Computed values

When Mg2Pb2AsP3 (C2) is calculated with r2SCAN+rVV10, the shear modulus G is 23 GPa and the E-modulus is 61 GPa. When La3Al2Sn2 (Immm) is calculated with r2SCAN+rVV10, the shear modulus G is 40 GPa and the E-modulus is 100 GPa. When double perovskite Ca2AlTaO6 is calculated with r²SCAN, the shear modulus G is 113 GPa and the E-modulus is 283 GPa. When CsAsCl4 (No. 57) is calculated with r²SCAN, the shear modulus G is 4 GPa and the E-modulus is 11 GPa.